tetragonal (P42/nmc) Hf0.5Zr0.5O2 with La on 6.25% of the cation sites and compensating vacancies on 1.56% of the O sites, clamped to the polar phase's (111) plane at +3% biaxial strain, in its own lowest orientation, one quasi-random Hf15Zr15La2O63 cell
functional: DFT-PBEsol
remark: the same calculation in r2SCAN+rVV10 missed its lab check; the tetragonal cell is distorted, and is tetragonal only on average
energy relative to the polar orthorhombic Pca2_1 film: 2.0 meV per formula unit

Y-doped tetragonal (P42/nmc) ZrO$_{2}$ with Y on 6.25% of cation sites and compensating vacancies on 1.56% of O sites, in-plane lattice fixed to the polar phase's (001) plane at -2% biaxial strain, most stable orientation of this phase, one Zr$_{30}$Y$_{2}$O$_{63}$ special quasirandom structure
functional: DFT-PBEsol
remark: the same calculation in r2SCAN+rVV10 missed its lab check
energy relative to the polar orthorhombic Pca2_1 film: -14.9 meV per formula unit

monoclinic (P21/c) Hf0.5Zr0.5O2 with Ca on 3.12% of the cation sites and compensating vacancies on 1.56% of the O sites, clamped to the polar phase's (111) plane at 0% biaxial strain, in its own lowest orientation, one quasi-random Zr16Hf15CaO63 cell
functional: r²SCAN+rVV10
remark: not checked against measurements; the monoclinic phase is strongly distorted
energy relative to the polar orthorhombic Pca2_1 film: 49.1 meV per formula unit

Sr-doped antipolar orthorhombic Pbca HfO$_{2}$ with 3.12% Sr on the cation sites and 1.56% charge-compensating O vacancies on the O sites, in-plane lattice fixed to the polar phase's (001) plane at -2% biaxial strain, most stable orientation of this phase, one Hf$_{31}$SrO$_{63}$ special quasirandom structure
functional: DFT (LDA)
remark: not checked against measurements
energy relative to the polar orthorhombic Pca2_1 film: -48.4 meV per formula unit

antipolar orthorhombic (Pbca) ZrO2 with Sc on 6.25% of the cation sites and compensating vacancies on 1.56% of the O sites, clamped to the polar phase's (111) plane at +2% biaxial strain, in its own lowest orientation, one quasi-random Zr30Sc2O63 cell
functional: r²SCAN+rVV10
remark: not checked against measurements
energy relative to the polar orthorhombic Pca2_1 film: -1.4 meV per formula unit

polar orthorhombic (Pca21) Hf$_{0.5}$Zr$_{0.5}$O$_{2}$ with Mg on 3.12% of the cation sites and compensating vacancies on 1.56% of the O sites, in-plane lattice fixed to the polar phase's (001) plane at -3% biaxial strain, most stable orientation of this phase, one Zr$_{16}$Hf$_{15}$MgO$_{63}$ special quasirandom structure
functional: r²SCAN+rVV10
remark: not checked against measurements
energy relative to the polar orthorhombic Pca2_1 film: -61.9 meV per formula unit

Ba-doped antipolar orthorhombic Pbca HfO$_{2}$ with 3.12% Ba on the cation sites and 1.56% charge-compensating O vacancies on the O sites, in-plane lattice fixed to the polar phase's (001) plane at 0% biaxial strain, most stable orientation of this phase, one Hf$_{31}$BaO$_{63}$ special quasirandom structure
functional: DFT (LDA)
remark: not checked against measurements
energy relative to the polar orthorhombic Pca2_1 film: -17.0 meV per formula unit

Y-doped antipolar orthorhombic Pbca Hf$_{0.5}$Zr$_{0.5}$O$_{2}$ with 6.25% Y on the cation sites and 1.56% charge-compensating O vacancies on the O sites, in-plane lattice fixed to the polar phase's (111) plane at -2% biaxial strain, most stable orientation of this phase, one Hf$_{15}$Zr$_{15}$Y$_{2}$O$_{63}$ special quasirandom structure
functional: HSE06 on r²SCAN+rVV10 geometries
remark: not checked against measurements
energy relative to the polar orthorhombic Pca2_1 film: -6.8 meV per formula unit